Relaxed structures from a DFT study of the reaction Si(SiH3)4(g) → Si(SiH3)3* + SiH3* (dissociative adsorption; the two halves go to facing atoms of two dimer rows) at whichever two nearby dimer atoms give the lowest path (bare Ge and bare Ge) on clean Ge(001)-2×1

They can include metastable forms and reference structures, such as a clean host or a free molecule. Learned potentials proposed many of the starting structures, and made any amorphous part.

A slab (Ge112H44Si5), relaxed in r2SCAN+rVV10 with the first 64 atoms held:
161
Lattice="16.001 0 0 0 16.001 0 0 0 27.5" pbc="T T F"
H 2 0.829 6
H 6 0.829 6
H 10.001 0.829 6
H 14.001 0.829 6
H 2 3.171 6
H 6 3.171 6
H 10.001 3.171 6
H 14.001 3.171 6
H 2 4.829 6
H 6 4.829 6
H 10.001 4.829 6
H 14.001 4.829 6
H 2 7.171 6
H 6 7.171 6
H 10.001 7.171 6
H 14.001 7.171 6
H 2 8.83 6
H 6 8.83 6
H 10.001 8.83 6
H 14.001 8.83 6
H 2 11.172 6
H 6 11.172 6
H 10.001 11.172 6
H 14.001 11.172 6
H 2 12.83 6
H 6 12.83 6
H 10.001 12.83 6
H 14.001 12.83 6
H 2 15.172 6
H 6 15.172 6
H 10.001 15.172 6
H 14.001 15.172 6
Ge 2 2 7
Ge 6 2 7
Ge 10.001 2 7
Ge 14.001 2 7
Ge 2 6 7
Ge 6 6 7
Ge 10.001 6 7
Ge 14.001 6 7
Ge 2 10.001 7
Ge 6 10.001 7
Ge 10.001 10.001 7
Ge 14.001 10.001 7
Ge 2 14.001 7
Ge 6 14.001 7
Ge 10.001 14.001 7
Ge 14.001 14.001 7
Ge 0 2 8.414
Ge 4 2 8.414
Ge 8.001 2 8.414
Ge 12.001 2 8.414
Ge 0 6 8.414
Ge 4 6 8.414
Ge 8.001 6 8.414
Ge 12.001 6 8.414
Ge 0 10.001 8.414
Ge 4 10.001 8.414
Ge 8.001 10.001 8.414
Ge 12.001 10.001 8.414
Ge 0 14.001 8.414
Ge 4 14.001 8.414
Ge 8.001 14.001 8.414
Ge 12.001 14.001 8.414
Ge 4.058 0 9.827
Ge 7.988 -0.001 9.827
Ge 12.061 -0.001 9.827
Ge 15.982 0.004 9.821
Ge 4.013 4.001 9.827
Ge 7.943 4.001 9.827
Ge 12.019 3.996 9.821
Ge 15.94 4.001 9.827
Ge 4.054 8.001 9.825
Ge 7.985 8.001 9.824
Ge 12.061 8 9.822
Ge 15.976 7.997 9.818
Ge 4.016 12 9.824
Ge 7.947 12.001 9.825
Ge 12.026 12.005 9.818
Ge 15.94 12.001 9.822
Ge 2.02 0.007 11.143
Ge 9.981 3.992 11.144
Ge 2.012 7.996 11.137
Ge 10.032 7.999 11.142
Ge 1.969 12 11.141
Ge 9.989 12.003 11.136
Ge 1.968 4.003 11.153
Ge 10.032 15.996 11.154
Ge 6.029 0 11.331
Ge 14.031 0 11.332
Ge 5.972 4.001 11.331
Ge 13.97 4.001 11.332
Ge 6.024 8 11.326
Ge 14.027 8.001 11.331
Ge 5.977 12.001 11.326
Ge 13.975 12.002 11.33
Ge 1.999 2.003 12.542
Ge 10.002 1.995 12.542
Ge 1.991 6.008 12.54
Ge 10.004 5.991 12.517
Ge 1.984 9.988 12.514
Ge 10.016 10.012 12.513
Ge 1.997 14.009 12.515
Ge 10.01 13.99 12.54
Ge 6.001 2 12.792
Ge 14 2.001 12.794
Ge 6.002 6.002 12.791
Ge 13.984 6.001 12.795
Ge 6 10.001 12.783
Ge 14 10.002 12.792
Ge 5.999 14 12.79
Ge 14.018 14.001 12.795
Ge 3.917 1.868 14.136
Ge 11.914 1.878 14.137
Ge 0.085 2.127 14.137
Ge 8.083 2.135 14.136
Ge 0.073 5.865 14.133
Ge 8.118 5.873 14.081
Ge 3.909 6.123 14.128
Ge 11.896 6.144 14.135
Ge 3.872 9.888 14.066
Ge 11.91 9.855 14.13
Ge 8.129 10.115 14.066
Ge 0.089 10.152 14.13
Ge 0.106 13.861 14.134
Ge 8.093 13.879 14.127
Ge 3.882 14.13 14.079
Ge 11.927 14.139 14.134
Ge 8.99 0.008 14.925
Ge 3.012 3.995 14.926
Ge 11 4.008 14.909
Ge 0.943 8.006 14.916
Ge 11.058 12 14.92
Ge 0.999 15.998 14.909
Ge 8.943 7.995 15.036
Ge 3.059 12.009 15.039
H 6.041 8.038 15.323
H 5.96 11.961 15.317
Ge 11.382 0.006 15.746
Ge 0.619 3.999 15.746
Ge 8.614 4.023 15.727
Ge 3.341 8.027 15.686
Ge 8.657 11.976 15.686
Ge 3.386 15.98 15.726
Ge 11.407 8.003 15.799
Ge 0.594 12.003 15.8
H 8.017 8.046 16.674
Si 6.437 8.08 16.742
Si 5.568 11.922 16.738
H 3.986 11.959 16.67
H 5.862 13.193 17.444
H 6.141 6.811 17.451
Si 5.997 10.001 17.998
H 2.871 10.033 18.568
H 9.12 9.99 18.584
Si 4.087 9.606 19.304
Si 7.897 10.393 19.321
H 3.997 8.163 19.638
H 7.971 11.83 19.681
H 7.794 9.582 20.563
H 4.19 10.392 20.562

A slab (Ge112H44Si5), relaxed in r2SCAN+rVV10 with the first 64 atoms held:
161
Lattice="16.001 0 0 0 16.001 0 0 0 27.5" pbc="T T F"
H 2 0.829 6
H 6 0.829 6
H 10.001 0.829 6
H 14.001 0.829 6
H 2 3.171 6
H 6 3.171 6
H 10.001 3.171 6
H 14.001 3.171 6
H 2 4.829 6
H 6 4.829 6
H 10.001 4.829 6
H 14.001 4.829 6
H 2 7.171 6
H 6 7.171 6
H 10.001 7.171 6
H 14.001 7.171 6
H 2 8.83 6
H 6 8.83 6
H 10.001 8.83 6
H 14.001 8.83 6
H 2 11.172 6
H 6 11.172 6
H 10.001 11.172 6
H 14.001 11.172 6
H 2 12.83 6
H 6 12.83 6
H 10.001 12.83 6
H 14.001 12.83 6
H 2 15.172 6
H 6 15.172 6
H 10.001 15.172 6
H 14.001 15.172 6
Ge 2 2 7
Ge 6 2 7
Ge 10.001 2 7
Ge 14.001 2 7
Ge 2 6 7
Ge 6 6 7
Ge 10.001 6 7
Ge 14.001 6 7
Ge 2 10.001 7
Ge 6 10.001 7
Ge 10.001 10.001 7
Ge 14.001 10.001 7
Ge 2 14.001 7
Ge 6 14.001 7
Ge 10.001 14.001 7
Ge 14.001 14.001 7
Ge 0 2 8.414
Ge 4 2 8.414
Ge 8.001 2 8.414
Ge 12.001 2 8.414
Ge 0 6 8.414
Ge 4 6 8.414
Ge 8.001 6 8.414
Ge 12.001 6 8.414
Ge 0 10.001 8.414
Ge 4 10.001 8.414
Ge 8.001 10.001 8.414
Ge 12.001 10.001 8.414
Ge 0 14.001 8.414
Ge 4 14.001 8.414
Ge 8.001 14.001 8.414
Ge 12.001 14.001 8.414
Ge 4.059 -0.001 9.827
Ge 7.988 0 9.828
Ge 12.063 -0.001 9.826
Ge 15.984 0.004 9.821
Ge 4.013 4.001 9.827
Ge 7.942 4.001 9.827
Ge 12.019 3.996 9.821
Ge 15.939 4.001 9.826
Ge 4.055 8.001 9.825
Ge 7.985 8.001 9.824
Ge 12.061 8.001 9.822
Ge 15.976 7.996 9.818
Ge 4.015 12 9.825
Ge 7.946 12.001 9.826
Ge 12.025 12.005 9.818
Ge 15.94 12.001 9.822
Ge 2.022 0.004 11.144
Ge 9.98 3.995 11.143
Ge 2.013 7.996 11.135
Ge 10.032 8.002 11.142
Ge 1.968 12 11.143
Ge 9.987 12.005 11.137
Ge 1.968 4.002 11.153
Ge 10.033 15.999 11.153
Ge 6.029 -0.001 11.333
Ge 14.033 -0.001 11.331
Ge 5.971 4.001 11.332
Ge 13.97 4 11.331
Ge 6.024 8.001 11.327
Ge 14.027 7.999 11.329
Ge 5.976 12.001 11.327
Ge 13.975 12.001 11.33
Ge 1.998 2.002 12.542
Ge 10.004 1.998 12.542
Ge 1.991 6.008 12.54
Ge 10.004 5.994 12.516
Ge 1.986 9.986 12.513
Ge 10.014 10.014 12.515
Ge 2 14.008 12.519
Ge 10.009 13.995 12.54
Ge 6 2 12.794
Ge 14.001 2 12.793
Ge 6.001 6.002 12.792
Ge 13.983 6 12.794
Ge 6.001 10.002 12.786
Ge 14.001 10 12.79
Ge 6 13.998 12.794
Ge 14.019 14.001 12.793
Ge 3.916 1.866 14.136
Ge 11.917 1.875 14.138
Ge 0.085 2.124 14.136
Ge 8.085 2.135 14.136
Ge 0.072 5.863 14.132
Ge 8.118 5.873 14.081
Ge 3.908 6.125 14.13
Ge 11.895 6.142 14.134
Ge 11.913 9.849 14.129
Ge 3.872 9.886 14.068
Ge 0.09 10.148 14.128
Ge 8.128 10.118 14.071
Ge 0.106 13.858 14.134
Ge 8.094 13.878 14.132
Ge 3.885 14.129 14.087
Ge 11.929 14.137 14.13
Ge 8.992 0.008 14.926
Ge 3.009 3.994 14.926
Ge 11.002 4.004 14.909
Ge 0.942 8.002 14.918
Ge 11.06 11.996 14.913
Ge 0.998 15.996 14.91
Ge 8.946 7.995 15.035
Ge 3.051 12.006 15.034
H 6.043 8.053 15.328
H 5.959 11.963 15.367
Ge 11.385 0.001 15.746
Ge 0.616 3.996 15.746
Ge 8.616 4.023 15.727
Ge 3.341 8.026 15.69
Ge 8.665 11.978 15.693
Ge 3.384 15.981 15.73
Ge 11.408 8 15.798
Ge 0.59 11.999 15.799
H 8.022 8.042 16.678
Si 6.443 8.076 16.747
H 3.962 11.934 16.697
Si 5.536 11.909 16.778
H 6.147 6.798 17.44
H 5.83 13.172 17.499
Si 6.007 9.986 18.021
H 9.141 9.993 18.567
H 2.888 9.922 18.651
Si 7.924 10.392 19.317
Si 4.134 9.571 19.374
H 7.993 11.83 19.67
H 4.11 8.139 19.761
H 7.842 9.586 20.564
H 4.234 10.404 20.601

A slab (Ge112H44Si5), relaxed in r2SCAN+rVV10 with the first 64 atoms held:
161
Lattice="16.001 0 0 0 16.001 0 0 0 27.5" pbc="T T F"
H 2 0.829 6
H 6 0.829 6
H 10.001 0.829 6
H 14.001 0.829 6
H 2 3.171 6
H 6 3.171 6
H 10.001 3.171 6
H 14.001 3.171 6
H 2 4.829 6
H 6 4.829 6
H 10.001 4.829 6
H 14.001 4.829 6
H 2 7.171 6
H 6 7.171 6
H 10.001 7.171 6
H 14.001 7.171 6
H 2 8.83 6
H 6 8.83 6
H 10.001 8.83 6
H 14.001 8.83 6
H 2 11.172 6
H 6 11.172 6
H 10.001 11.172 6
H 14.001 11.172 6
H 2 12.83 6
H 6 12.83 6
H 10.001 12.83 6
H 14.001 12.83 6
H 2 15.172 6
H 6 15.172 6
H 10.001 15.172 6
H 14.001 15.172 6
Ge 2 2 7
Ge 6 2 7
Ge 10.001 2 7
Ge 14.001 2 7
Ge 2 6 7
Ge 6 6 7
Ge 10.001 6 7
Ge 14.001 6 7
Ge 2 10.001 7
Ge 6 10.001 7
Ge 10.001 10.001 7
Ge 14.001 10.001 7
Ge 2 14.001 7
Ge 6 14.001 7
Ge 10.001 14.001 7
Ge 14.001 14.001 7
Ge 0 2 8.414
Ge 4 2 8.414
Ge 8.001 2 8.414
Ge 12.001 2 8.414
Ge 0 6 8.414
Ge 4 6 8.414
Ge 8.001 6 8.414
Ge 12.001 6 8.414
Ge 0 10.001 8.414
Ge 4 10.001 8.414
Ge 8.001 10.001 8.414
Ge 12.001 10.001 8.414
Ge 0 14.001 8.414
Ge 4 14.001 8.414
Ge 8.001 14.001 8.414
Ge 12.001 14.001 8.414
Ge 4.062 -0.001 9.826
Ge 7.991 0.001 9.825
Ge 12.065 -0.001 9.825
Ge 15.988 0 9.828
Ge 4.013 4.001 9.828
Ge 7.942 4.002 9.827
Ge 12.014 3.998 9.823
Ge 15.936 4.001 9.827
Ge 4.057 7.999 9.822
Ge 7.988 8 9.821
Ge 12.063 7.999 9.821
Ge 15.974 7.997 9.819
Ge 4.014 12.001 9.823
Ge 7.946 12.002 9.824
Ge 12.023 12.006 9.818
Ge 15.938 12.002 9.824
Ge 10.035 0.004 11.148
Ge 1.966 3.998 11.15
Ge 9.976 4.002 11.15
Ge 2.015 7.99 11.13
Ge 10.034 8 11.138
Ge 1.968 11.998 11.143
Ge 9.986 12.011 11.137
Ge 2.032 15.994 11.152
Ge 6.032 0.004 11.328
Ge 5.972 4.004 11.333
Ge 13.966 4.001 11.332
Ge 6.027 7.998 11.32
Ge 14.024 8.002 11.333
Ge 5.974 12.003 11.322
Ge 13.971 12.002 11.331
Ge 14.031 15.998 11.336
Ge 1.999 1.997 12.54
Ge 10.001 2.001 12.54
Ge 1.991 6.003 12.537
Ge 9.993 6.002 12.529
Ge 1.984 9.982 12.508
Ge 10.015 10.012 12.503
Ge 2.009 13.992 12.542
Ge 10.005 14.004 12.537
Ge 6.003 2.003 12.793
Ge 13.996 1.999 12.794
Ge 6.003 6.007 12.793
Ge 13.977 6.001 12.795
Ge 6.004 9.999 12.77
Ge 13.989 10.004 12.795
Ge 6.004 14.003 12.786
Ge 14.006 13.997 12.802
Ge 3.917 1.875 14.132
Ge 11.911 1.873 14.139
Ge 0.084 2.124 14.134
Ge 8.087 2.131 14.135
Ge 0.069 5.862 14.127
Ge 8.106 5.882 14.103
Ge 3.91 6.129 14.126
Ge 11.891 6.145 14.14
Ge 3.885 9.876 14.057
Ge 11.896 9.859 14.133
Ge 0.086 10.147 14.123
Ge 8.124 10.123 14.05
Ge 0.098 13.86 14.14
Ge 8.085 13.872 14.126
Ge 3.918 14.141 14.119
Ge 11.912 14.13 14.139
Ge 8.985 -0.001 14.925
Ge 3.01 4.001 14.923
Ge 10.999 4.006 14.908
Ge 0.939 8.001 14.91
Ge 11.001 11.996 14.91
Ge 0.994 15.996 14.913
Ge 8.934 8.014 15.039
Ge 3.075 12.002 14.982
H 6.039 8.368 15.407
Ge 3.382 -0.001 15.738
Ge 11.376 0.001 15.748
Ge 0.617 3.998 15.743
Ge 8.615 4.018 15.731
Ge 3.336 8.026 15.684
Ge 8.603 11.97 15.694
Ge 11.397 8.007 15.801
Ge 0.632 11.995 15.775
H 4.273 11.81 16.639
H 8.012 8.111 16.728
Si 6.439 8.076 16.796
H 6.164 6.667 17.172
H 2.806 10.429 17.982
Si 4.123 11.108 17.988
Si 5.878 9.633 18.455
H 8.998 10.233 18.682
H 4.117 12.207 18.988
H 7.657 12.226 19.057
Si 7.761 10.768 19.3
H 3.849 7.512 19.667
Si 4.996 8.305 20.175
H 6.048 7.383 20.674
H 7.814 10.524 20.767
H 4.542 9.169 21.294

A slab (Ge112H46Si5), relaxed in r2SCAN+rVV10 with the first 64 atoms held:
163
Lattice="16.001 0 0 0 16.001 0 0 0 27.5" pbc="T T F"
H 2 0.829 6
H 6 0.829 6
H 10.001 0.829 6
H 14.001 0.829 6
H 2 3.171 6
H 6 3.171 6
H 10.001 3.171 6
H 14.001 3.171 6
H 2 4.829 6
H 6 4.829 6
H 10.001 4.829 6
H 14.001 4.829 6
H 2 7.171 6
H 6 7.171 6
H 10.001 7.171 6
H 14.001 7.171 6
H 2 8.83 6
H 6 8.83 6
H 10.001 8.83 6
H 14.001 8.83 6
H 2 11.172 6
H 6 11.172 6
H 10.001 11.172 6
H 14.001 11.172 6
H 2 12.83 6
H 6 12.83 6
H 10.001 12.83 6
H 14.001 12.83 6
H 2 15.172 6
H 6 15.172 6
H 10.001 15.172 6
H 14.001 15.172 6
Ge 2 2 7
Ge 6 2 7
Ge 10.001 2 7
Ge 14.001 2 7
Ge 2 6 7
Ge 6 6 7
Ge 10.001 6 7
Ge 14.001 6 7
Ge 2 10.001 7
Ge 6 10.001 7
Ge 10.001 10.001 7
Ge 14.001 10.001 7
Ge 2 14.001 7
Ge 6 14.001 7
Ge 10.001 14.001 7
Ge 14.001 14.001 7
Ge 0 2 8.414
Ge 4 2 8.414
Ge 8.001 2 8.414
Ge 12.001 2 8.414
Ge 0 6 8.414
Ge 4 6 8.414
Ge 8.001 6 8.414
Ge 12.001 6 8.414
Ge 0 10.001 8.414
Ge 4 10.001 8.414
Ge 8.001 10.001 8.414
Ge 12.001 10.001 8.414
Ge 0 14.001 8.414
Ge 4 14.001 8.414
Ge 8.001 14.001 8.414
Ge 12.001 14.001 8.414
Ge 4.063 0 9.829
Ge 7.989 0 9.831
Ge 12.066 0 9.826
Ge 15.996 0.001 9.833
Ge 4.021 3.998 9.823
Ge 7.943 3.998 9.824
Ge 12.016 3.996 9.82
Ge 15.947 3.996 9.818
Ge 4.049 8 9.825
Ge 7.979 8.001 9.823
Ge 12.045 8 9.823
Ge 15.975 8.001 9.816
Ge 4.022 12.003 9.823
Ge 7.943 12.003 9.824
Ge 12.016 12.004 9.819
Ge 15.948 12.005 9.819
Ge 1.978 3.995 11.137
Ge 9.975 4.001 11.143
Ge 2.01 8.001 11.137
Ge 1.98 12.002 11.138
Ge 9.976 12 11.141
Ge 2.04 0.002 11.168
Ge 10.038 0.001 11.154
Ge 10.015 8.001 11.151
Ge 6.027 0 11.339
Ge 14.033 0.002 11.334
Ge 5.977 4.005 11.333
Ge 13.976 3.993 11.315
Ge 6.019 8.001 11.328
Ge 14.014 8.001 11.318
Ge 5.976 11.997 11.334
Ge 13.976 12.01 11.314
Ge 9.997 2.006 12.541
Ge 1.942 5.992 12.496
Ge 9.952 5.991 12.519
Ge 1.946 10.007 12.501
Ge 9.952 10.011 12.518
Ge 2.001 13.989 12.547
Ge 9.996 13.996 12.537
Ge 1.999 2.012 12.554
Ge 5.996 2.005 12.798
Ge 14.005 2.004 12.793
Ge 6.026 6.005 12.798
Ge 14.024 5.989 12.764
Ge 6.026 9.997 12.798
Ge 14.024 10.013 12.762
Ge 5.996 13.997 12.8
Ge 14.004 13.999 12.792
Ge 3.875 6.039 14.034
Ge 11.91 6.016 14.047
Ge 3.879 9.962 14.046
Ge 11.91 9.987 14.045
Ge 11.918 1.86 14.135
Ge 0.082 2.14 14.148
Ge 8.082 2.13 14.138
Ge 0.101 5.892 14.105
Ge 8.119 5.907 14.147
Ge 0.101 10.111 14.104
Ge 8.118 10.094 14.145
Ge 0.085 13.869 14.139
Ge 8.084 13.871 14.135
Ge 11.916 14.144 14.132
Ge 3.915 1.869 14.152
Ge 3.912 14.134 14.151
Ge 0.984 0.003 14.919
Ge 8.986 0 14.919
Ge 10.964 3.953 14.938
Ge 10.963 12.051 14.935
Ge 2.968 3.973 14.965
Ge 2.962 12.032 14.962
Ge 0.618 8.002 15.241
Ge 3.112 7.996 15.332
Ge 8.684 8.001 15.328
Ge 11.184 8.003 15.286
Ge 11.377 0 15.746
Ge 0.56 11.979 15.748
Ge 8.582 11.993 15.749
Ge 3.37 0 15.752
Ge 0.565 4.032 15.757
Ge 8.583 4.008 15.751
H 6.185 5.928 16.604
H 0.147 8 16.709
H 11.768 8.003 16.712
H 6.119 10.086 16.68
H 4.186 4.861 17.408
H 4.084 11.071 17.501
Si 3.945 7.96 17.573
Si 5.158 5.968 17.679
Si 8.473 8.023 17.698
Si 5.088 9.988 17.75
H 7.07 7.998 18.194
H 9.12 9.257 18.217
H 9.175 6.836 18.252
H 1.39 6.622 18.879
H 5.799 5.707 18.993
H 1.312 9.046 18.981
Si 2.187 7.854 19.112
H 5.718 10.232 19.072
H 2.741 7.814 20.492

A slab (Ge112H44Si5), relaxed in r2SCAN+rVV10 with the first 64 atoms held:
161
Lattice="16.001 0 0 0 16.001 0 0 0 27.5" pbc="T T F"
H 2 0.829 6
H 6 0.829 6
H 10.001 0.829 6
H 14.001 0.829 6
H 2 3.171 6
H 6 3.171 6
H 10.001 3.171 6
H 14.001 3.171 6
H 2 4.829 6
H 6 4.829 6
H 10.001 4.829 6
H 14.001 4.829 6
H 2 7.171 6
H 6 7.171 6
H 10.001 7.171 6
H 14.001 7.171 6
H 2 8.83 6
H 6 8.83 6
H 10.001 8.83 6
H 14.001 8.83 6
H 2 11.172 6
H 6 11.172 6
H 10.001 11.172 6
H 14.001 11.172 6
H 2 12.83 6
H 6 12.83 6
H 10.001 12.83 6
H 14.001 12.83 6
H 2 15.172 6
H 6 15.172 6
H 10.001 15.172 6
H 14.001 15.172 6
Ge 2 2 7
Ge 6 2 7
Ge 10.001 2 7
Ge 14.001 2 7
Ge 2 6 7
Ge 6 6 7
Ge 10.001 6 7
Ge 14.001 6 7
Ge 2 10.001 7
Ge 6 10.001 7
Ge 10.001 10.001 7
Ge 14.001 10.001 7
Ge 2 14.001 7
Ge 6 14.001 7
Ge 10.001 14.001 7
Ge 14.001 14.001 7
Ge 0 2 8.414
Ge 4 2 8.414
Ge 8.001 2 8.414
Ge 12.001 2 8.414
Ge 0 6 8.414
Ge 4 6 8.414
Ge 8.001 6 8.414
Ge 12.001 6 8.414
Ge 0 10.001 8.414
Ge 4 10.001 8.414
Ge 8.001 10.001 8.414
Ge 12.001 10.001 8.414
Ge 0 14.001 8.414
Ge 4 14.001 8.414
Ge 8.001 14.001 8.414
Ge 12.001 14.001 8.414
Ge 4.063 0 9.827
Ge 7.987 0 9.829
Ge 12.066 0 9.825
Ge 15.996 0 9.832
Ge 4.019 3.998 9.822
Ge 7.945 3.998 9.823
Ge 12.014 3.997 9.821
Ge 15.949 3.996 9.82
Ge 4.047 8 9.828
Ge 7.979 8.001 9.824
Ge 12.045 8 9.825
Ge 15.975 8.001 9.817
Ge 4.02 12.003 9.822
Ge 7.945 12.003 9.823
Ge 12.014 12.004 9.82
Ge 15.949 12.005 9.82
Ge 10.036 -0.001 11.149
Ge 1.978 3.997 11.143
Ge 9.976 4.003 11.149
Ge 2.007 8.001 11.142
Ge 1.978 12.004 11.142
Ge 9.977 11.996 11.147
Ge 2.04 0.001 11.165
Ge 10.016 8 11.155
Ge 6.027 0 11.337
Ge 14.033 0 11.332
Ge 5.977 4 11.327
Ge 13.975 3.99 11.313
Ge 6.018 8.001 11.33
Ge 14.015 8.001 11.319
Ge 5.977 12.001 11.327
Ge 13.975 12.013 11.313
Ge 9.998 2.001 12.538
Ge 1.949 5.999 12.509
Ge 9.942 5.999 12.533
Ge 1.95 10.003 12.511
Ge 9.942 10.001 12.534
Ge 2.001 13.992 12.547
Ge 9.998 13.997 12.535
Ge 2.001 2.009 12.551
Ge 5.996 2.004 12.796
Ge 14.004 2.001 12.79
Ge 6.024 5.996 12.79
Ge 14.024 5.987 12.762
Ge 6.023 10.005 12.789
Ge 14.023 10.015 12.761
Ge 5.997 13.997 12.798
Ge 14.004 14.001 12.792
Ge 3.889 6.032 14.042
Ge 3.89 9.969 14.044
Ge 11.917 1.858 14.131
Ge 0.083 2.132 14.14
Ge 8.083 2.13 14.134
Ge 0.091 5.888 14.112
Ge 11.92 6.025 14.057
Ge 11.92 9.979 14.057
Ge 0.09 10.115 14.112
Ge 0.086 13.869 14.137
Ge 8.085 13.87 14.132
Ge 3.914 14.135 14.149
Ge 11.916 14.145 14.13
Ge 3.916 1.866 14.151
Ge 8.101 5.901 14.151
Ge 8.1 10.1 14.152
Ge 0.985 0.001 14.916
Ge 8.986 0 14.915
Ge 10.969 3.956 14.925
Ge 10.968 12.048 14.926
Ge 2.966 3.967 14.956
Ge 2.966 12.034 14.956
Ge 0.614 8.001 15.256
Ge 3.116 8 15.313
Ge 8.646 8 15.327
Ge 11.176 8.002 15.313
Ge 11.377 0.001 15.744
Ge 0.566 4.019 15.748
Ge 8.589 4.004 15.748
Ge 0.565 11.983 15.749
Ge 8.588 11.998 15.749
Ge 3.371 -0.001 15.753
H 6.117 5.897 16.703
H 6.121 10.099 16.709
H 4.072 4.895 17.476
H 4.077 11.105 17.477
Si 3.902 8 17.57
Si 8.438 8.002 17.698
Si 5.064 5.984 17.752
Si 5.066 10.015 17.755
H 9.119 6.795 18.235
H 7.036 7.995 18.197
H 9.106 9.216 18.231
H 1.182 6.788 18.602
H 1.187 9.213 18.622
Si 1.989 7.997 18.911
H 5.668 5.734 19.085
H 5.667 10.263 19.09
H 2.339 7.983 20.357

A slab (Ge112H44Si5), relaxed in r2SCAN+rVV10 with the first 64 atoms held:
161
Lattice="16.001 0 0 0 16.001 0 0 0 27.5" pbc="T T F"
H 2 0.829 6
H 6 0.829 6
H 10.001 0.829 6
H 14.001 0.829 6
H 2 3.171 6
H 6 3.171 6
H 10.001 3.171 6
H 14.001 3.171 6
H 2 4.829 6
H 6 4.829 6
H 10.001 4.829 6
H 14.001 4.829 6
H 2 7.171 6
H 6 7.171 6
H 10.001 7.171 6
H 14.001 7.171 6
H 2 8.83 6
H 6 8.83 6
H 10.001 8.83 6
H 14.001 8.83 6
H 2 11.172 6
H 6 11.172 6
H 10.001 11.172 6
H 14.001 11.172 6
H 2 12.83 6
H 6 12.83 6
H 10.001 12.83 6
H 14.001 12.83 6
H 2 15.172 6
H 6 15.172 6
H 10.001 15.172 6
H 14.001 15.172 6
Ge 2 2 7
Ge 6 2 7
Ge 10.001 2 7
Ge 14.001 2 7
Ge 2 6 7
Ge 6 6 7
Ge 10.001 6 7
Ge 14.001 6 7
Ge 2 10.001 7
Ge 6 10.001 7
Ge 10.001 10.001 7
Ge 14.001 10.001 7
Ge 2 14.001 7
Ge 6 14.001 7
Ge 10.001 14.001 7
Ge 14.001 14.001 7
Ge 0 2 8.414
Ge 4 2 8.414
Ge 8.001 2 8.414
Ge 12.001 2 8.414
Ge 0 6 8.414
Ge 4 6 8.414
Ge 8.001 6 8.414
Ge 12.001 6 8.414
Ge 0 10.001 8.414
Ge 4 10.001 8.414
Ge 8.001 10.001 8.414
Ge 12.001 10.001 8.414
Ge 0 14.001 8.414
Ge 4 14.001 8.414
Ge 8.001 14.001 8.414
Ge 12.001 14.001 8.414
Ge 4.065 0 9.824
Ge 7.995 -0.001 9.83
Ge 12.06 -0.001 9.83
Ge 15.986 0 9.829
Ge 4.026 3.999 9.826
Ge 7.945 4.002 9.832
Ge 12.015 3.996 9.82
Ge 15.949 4.001 9.826
Ge 4.061 8 9.823
Ge 7.97 7.996 9.815
Ge 12.044 8.001 9.819
Ge 15.989 8 9.823
Ge 4.019 12.001 9.826
Ge 7.934 12.005 9.822
Ge 12.013 12.006 9.815
Ge 15.949 12.003 9.822
Ge 1.983 3.996 11.145
Ge 2.031 8.001 11.146
Ge 10.008 7.991 11.13
Ge 9.972 12.013 11.129
Ge 2.033 15.999 11.146
Ge 9.983 4 11.153
Ge 1.977 11.998 11.15
Ge 10.036 15.994 11.168
Ge 6.034 0.001 11.33
Ge 14.026 -0.002 11.339
Ge 5.978 4.012 11.345
Ge 13.971 3.991 11.32
Ge 6.022 7.997 11.334
Ge 14.018 8.001 11.309
Ge 5.971 11.992 11.339
Ge 13.973 12.019 11.311
Ge 2.004 1.996 12.536
Ge 10 2.003 12.549
Ge 2.007 5.996 12.525
Ge 9.973 6.001 12.522
Ge 1.995 9.999 12.539
Ge 9.925 10.006 12.464
Ge 2.006 14 12.536
Ge 10.011 13.987 12.556
Ge 14.01 10.012 12.746
Ge 6.003 2.001 12.793
Ge 14.001 2.002 12.799
Ge 6.01 6.01 12.82
Ge 14.013 6 12.766
Ge 6.001 9.989 12.805
Ge 6.007 14.002 12.789
Ge 14 13.997 12.806
Ge 11.86 9.987 13.959
Ge 3.915 1.872 14.133
Ge 11.914 1.864 14.146
Ge 0.091 2.128 14.132
Ge 8.085 2.13 14.144
Ge 0.1 5.862 14.085
Ge 8.133 5.924 14.125
Ge 11.91 6.029 14.084
Ge 3.902 6.147 14.146
Ge 3.904 9.852 14.145
Ge 0.08 10.139 14.101
Ge 8.115 10.099 14.102
Ge 0.094 13.87 14.132
Ge 8.087 13.857 14.136
Ge 3.92 14.132 14.129
Ge 11.912 14.129 14.156
Ge 0.991 -0.001 14.922
Ge 3.012 4.006 14.904
Ge 3.024 11.996 14.898
Ge 8.986 15.993 14.917
Ge 10.954 3.956 14.956
Ge 0.894 8 14.974
Ge 10.982 12.018 15.021
Ge 8.681 8.022 15.314
Ge 11.204 8.048 15.324
Ge 3.382 -0.001 15.744
Ge 0.625 4.012 15.725
Ge 8.573 4.027 15.736
Ge 0.64 11.991 15.726
Ge 3.335 8 15.795
Ge 8.538 11.967 15.756
Ge 11.372 15.999 15.753
H 15.508 8.132 16.641
H 13.97 11.158 16.723
H 14.353 6.019 16.859
H 11.607 11.547 16.945
H 6.209 7.972 17.234
Si 14.451 7.382 17.441
Si 12.366 8.458 17.386
Si 7.678 8.044 17.469
Si 12.785 10.76 17.527
H 7.984 9.299 18.2
H 8.092 6.881 18.293
H 14.974 7.287 18.829
H 12.936 11.256 18.92
H 10.905 6.279 19.148
Si 11.293 7.702 19.325
H 10.083 8.515 19.598
H 12.223 7.814 20.478
